Q: What does transition-state theory on rev-vdW-DF2//r2SCAN+rVV10 give for the reaction SiH(NMe2)3 → Si(NMe2)3* + H* (SiH(NMe2)3 = tris(dimethylamino)silane) at a full inhibitor layer of butanethiol (bound by BuSH → C4H9S* + ½ H2; 6.1 per nm²) on clean Cu(111) (supercell area 1.48 nm², p_gas = 10 Pa) (remark: not checked against measurements; a structure isn't fully relaxed; a surface atom is drawn up, over an unknown barrier; from a constrained structure, not a true saddle; its electronic state is in doubt; with estimated vibrations)?
A: The Arrhenius activation energy of the surface reaction starting from the adsorbed state at 250 °C is 3.72 eV, the log10 of the forward rate constant from the adsorbed state (s⁻¹) at 250 °C is -23.7 and the lg of the reactive collision probability at the surface at 250 °C is -39.2.

Q: What does transition-state theory on r2SCAN+rVV10 give for the reaction MoCl5 → MoCl4(Cl)* + Cl* (in which the surface's Si-Cl bond parts, with what it took from the surface in brackets) on Cl-covered α-cristobalite SiO2(101) (Cl coverage 4.9 nm⁻²) (supercell area 1.63 nm², p_gas = 10 Pa) (remark: this method missed its lab check on sticking probabilities)?
A: The Arrhenius activation energy of the surface reaction starting from the adsorbed state at 250 °C is 1.38 eV, the log10 of the prefactor of the reaction from the adsorbed state in s⁻¹ at 250 °C is 11.7, the log10 of the forward rate constant from the adsorbed state (s⁻¹) at 250 °C is -1.6, the log10 of the rate constant of the reverse reaction in s⁻¹ at 250 °C is -1.8 and the base-10 logarithm of the per-site forward rate in s⁻¹ at 250 °C, assuming no reverse reaction is -11.8.

Task: estimate the transition-state theory on r2SCAN+rVV10 result for the reaction C7H18NSi* + H2 → SiMe3(NEt2) + H* at a full inhibitor layer of (diethylamino)trimethylsilane (bound by SiMe3(NEt2) → SiC7H18N* + ½ H2; 1.9 per nm²) on clean Ru(0001) (supercell area 1.57 nm², p_gas = 10 Pa) (remark: this method missed its lab check on layers' densities and losses; includes a rearrangement of the surface; the adsorbed molecule has a nearly broken bond; the saddle covers only part of the step).
Answer: Arrhenius activation energy of the surface reaction starting from the adsorbed state at 250 °C 0.03 eV, log10 of the prefactor of the reaction from the adsorbed state in s⁻¹ at 250 °C 13.1 and log10 of the forward rate constant from the adsorbed state (s⁻¹) at 250 °C 12.8

Q: What does transition-state theory on r2SCAN+rVV10 give for the reaction Hf(OtBu)4 → C16H35HfO4* + H* (by C-H scission; Hf(OtBu)4 = tetrakis(tert-butoxo)hafnium) at a full inhibitor layer of butanethiol (bound by BuSH → C4H9S* + ½ H2; 6.1 per nm²) on clean W(110) (supercell area 1.48 nm², p_gas = 10 Pa) (remark: not checked against measurements; from a constrained structure, not a true saddle; with estimated vibrations)?
A: The Arrhenius activation energy of the surface reaction starting from the adsorbed state at 250 °C is 6.09 eV, the log10 of the prefactor of the reaction from the adsorbed state in s⁻¹ at 250 °C is 9.7, the log10 of the forward rate constant from the adsorbed state (s⁻¹) at 250 °C is -49.0 and the lg of the reactive collision probability at the surface at 250 °C is -65.0.

Task: estimate the transition-state theory on ωB97M-V//r2SCAN+rVV10 result for the reaction O-H* + SiH3Cl → O-SiH3* + HCl on OH-terminated amorphous HfO2 (6.7 OH nm⁻²) (supercell area 1.19 nm², p_gas = 10 Pa) (remark: r2SCAN+rVV10 missed its lab check on sticking probabilities; a lower path may exist; one patch of a glass that a learned potential made; other bonds change too).
Answer: Arrhenius activation energy of the surface reaction starting from the adsorbed state at 250 °C 0.92 eV, log10 of the forward rate constant from the adsorbed state (s⁻¹) at 250 °C 4.3, log10 of the rate constant of the reverse reaction in s⁻¹ at 250 °C 4.3 and lg of the reactive collision probability at the surface at 250 °C -7.8

Task: estimate the transition-state theory on rev-vdW-DF2//r2SCAN+rVV10 result for the reaction Ru(EtCp)2 → C14H17Ru* + H* (by C-H scission, on the surface's metal atoms; Ru(EtCp)2 = bis(ethylcyclopentadienyl)ruthenium) at a full inhibitor layer of p-toluidine (bound by toluidine → C7H8N* + ½ H2; 5.6 per nm²), less one molecule per cell, on clean TiN(100) surface (supercell area 1.78 nm², p_gas = 10 Pa) (remark: not checked against measurements; from a constrained structure, not a true saddle; with estimated vibrations).
Answer: Arrhenius activation energy of the surface reaction starting from the adsorbed state at 250 °C 4.15 eV, log10 of the forward rate constant from the adsorbed state (s⁻¹) at 250 °C -26.5 and lg of the reactive collision probability at the surface at 250 °C -39.6

Q: What does transition-state theory on optB88-vdW//r2SCAN+rVV10 give for the reaction O-H* + MoCl5 → O-MoCl4* + HCl at a full inhibitor layer of (dimethylamino)dimethyl(3,3,3-trifluoropropyl)silane (bound by SiMe2(C2H4CF3)(NMe2) + H* → SiC5H10F3* + C2H7N; 1.8 per nm²) on OH-terminated amorphous Al2O3 (7.2 OH nm⁻²) (supercell area 1.11 nm², p_gas = 10 Pa) (remark: not checked against measurements; an unconfirmed saddle; one patch of a glass that a learned potential made; the slab has a lower form; with estimated vibrations)?
A: The Arrhenius activation energy of the surface reaction starting from the adsorbed state at 400 °C is 1.19 eV, the log10 of the forward rate constant from the adsorbed state (s⁻¹) at 400 °C is 4.9, the log10 of the rate constant of the reverse reaction in s⁻¹ at 400 °C is 5.9 and the lg of the reactive collision probability at the surface at 400 °C is -8.3.